DFT results

| compound | symmetry | system | theory | remark | result |
|---|---|---|---|---|---|
| Rb₃N | Pm3̄m | - | TM | - | volume 51 Å³/atom |
| Ga₃PAsSb | P3m1 | P3m1 order with 17% unlike pairs | PET-MAD-S 1.6 (machine-learned potential) | - | energy relative to the P3m1 order with 33% unlike pairs 1.063 meV/atom |
| CuRh₆Mg | C2/m | - | r²SCAN | doubtful: it includes the strain energy of another functional's geometry | formation energy -0.1 eV/atom |
| MnTiO₄ | P2₁/c | +1% biaxial strain in the (001) plane | r²SCAN | - | net magnetic moment 0.0 μB/atom |
| MgAuY₂ | Fm3̄m | +2% biaxial strain in the (111) plane | HSE | - | density of states within about 0.2 eV of the Fermi level 0.572 states/eV per atom; mean Fermi velocity 5.549 10⁵ m/s |
| C₁₀H₁₁NTe | P1̄ | at 4 GPa | r2SCAN+D3(BJ) | doubtful | hole mass (harmonic mean over directions) 1.658 m_e |
| CdSnSTe | P21/m | - | WC | - | formation energy -0.4 eV/atom |
| fct PtCo | - | +1.5% biaxial strain in the (001) plane | MEAM (force field) | - | energy relative to the unstrained cell 5.492 meV/atom; mean in-plane stress, positive in tension 4.228 GPa |